Calculated properties

bare Ru(0001), C atom (in C6H5CoO; bonded to H, 2 C and Co; one of 5 alike) of reacted CoCp(CO)2 (split into C6H5CoO (on Ru) and CO (on Ru)), coverage 0.99 per nm²
functional: r2SCAN ΔSCF on r2SCAN+rVV10 geometries
remark: not checked against measurements; other products may be lower
initial-state part of the C 1s shift (relative to C bonded to H, 2 C and Co in gaseous CoCp(CO)2, after adding the adsorbate-free surface's work function): 0.64 eV